First-principles data

At the DFT-HSE06 level, the silicon-hydrogen pair (Si_B–H_i) in h-boron nitride (at the measured lattice, charge +1, spin 1/2, about Cs symmetry, nucleus: N with 3 B at 1.44 to 1.45 Å, 3.63 Å from the atom with the most spin, mean of 2 alike) (remark: this charge is never the stable one) shows an a_iso(¹⁴N) of 2.22 MHz, a nitrogen-14 anisotropic hyperfine parameter (A∥ − a)/2 of 0.50 MHz, an e²Qq/h (¹⁴N) of -0.04 MHz, a spin density integrated over the atom's Voronoi cell of 0.011 electrons, a local s-channel spin population (PAW-sphere projection) of 0.001 electrons and a p-orbital spin population in the atom's PAW sphere of 0.004 electrons.

At the PBEsol on HSE06 geometries level, a cobalt-for-aluminum substitution (CoAl) in aluminum nitride (charge -2, spin 1, about C1 symmetry, nucleus: N with 3 Al at 1.81 to 1.82 Å and 1 Co at 2.11 Å, 2.11 Å from the atom with the most spin) shows an a_iso(¹⁴N) of 2.24 MHz, a nitrogen-14 anisotropic hyperfine parameter (A∥ − a)/2 of 1.03 MHz and a spin density integrated over the atom's Voronoi cell of 0.028 electrons.

At the DFT-HSE06 level, As on N's site next to interstitial H in wurtzite GaN in P63mc (charge 0, spin 1/2, about Cs symmetry, nucleus: N with 4 Ga at 1.93 to 1.95 Å, 4.75 Å from the atom with the most spin, mean of 2 alike) (remark: this charge is never the stable one) shows an a_iso(¹⁴N) of 5.19 MHz, a nitrogen-14 anisotropic hyperfine parameter (A∥ − a)/2 of 0.39 MHz, an e²Qq/h (¹⁴N) of -0.38 MHz, an EFG asymmetry parameter η of 0.66, a spin density integrated over the atom's Voronoi cell of 0.009 electrons and a local s-channel spin population (PAW-sphere projection) of 0.002 electrons.